First-principles data

K₃ClI₂ (space group P3̄m1, trigonal) by WC -> hole conductivity effective mass (directional harmonic mean) 1.197 m_e
PbCsClBr₂ (space group P4/mmm, tetragonal) by MS2 -> hole conductivity effective mass (directional harmonic mean) 0.134 m_e
GaY₃O₆ (space group Cmc2₁, orthorhombic) by GLLB-SC (remark: doubtful) -> hole conductivity effective mass (directional harmonic mean) 1.846 m_e
ZnHgS₂ (space group P3m1, trigonal) by PBE+D3(BJ) -> hole conductivity effective mass (directional harmonic mean) 0.199 m_e, modulus of rigidity (Hill average) 20.83 GPa, Hill-averaged Young's modulus 56.32 GPa, C11 86.05 GPa, C12 48.76 GPa
BiLiCs₂Br₆ (space group Fm3̄m, cubic), ε_[111] = +1%, uniaxial by RPBE -> hole conductivity effective mass (directional harmonic mean) 1.498 m_e
scandium tantalate (space group I4₁md, tetragonal) by DFT-PBEsol -> hole conductivity effective mass (directional harmonic mean) 2.221 m_e
TiSn₃S₄Se₄ (space group P3̄m1, trigonal) by GLLB-SC -> hole conductivity effective mass (directional harmonic mean) 0.570 m_e
Zn₃CdMg₂O₆ (space group Cm, monoclinic) by vdW-DF-cx -> hole conductivity effective mass (directional harmonic mean) 0.732 m_e
CdPbSSe (space group P3m1, trigonal), ε_[112̄0] = +0.5%, uniaxial by SCAN -> hole conductivity effective mass (directional harmonic mean) 0.517 m_e
GeZrO₄ (space group P4̄m2, tetragonal) by DFT (LDA) (remark: doubtful) -> hole conductivity effective mass (directional harmonic mean) 1.600 m_e
GaAlSc₂Mg₂O₈ (space group Pm, monoclinic) by DFT-PBEsol (remark: doubtful) -> hole conductivity effective mass (directional harmonic mean) 2.215 m_e
Li₃SiC₂ (space group Imm2, orthorhombic) by DFT-PBE (remark: doubtful) -> hole conductivity effective mass (directional harmonic mean) 1.046 m_e